- monoclinic HfO2 (P21/c), C on O's site next to Y on Hf's site, charge +2, spin 1/2, on the O site with 3 Hf at a mean 2.08 Å, about C1 symmetry, nucleus: Hf with 6 O at 2.06 to 2.22 Å and 1 C at 2.30 Å, 2.3 Å from the atom with the most spin: r2SCAN on HSE06 geometries (remark: the isotropic part lacks core polarization) isotropic ¹⁷⁷Hf hyperfine coupling a 36.9 MHz, axial ¹⁷⁷Hf hyperfine coupling b (A∥ = a + 2b) 11.1 MHz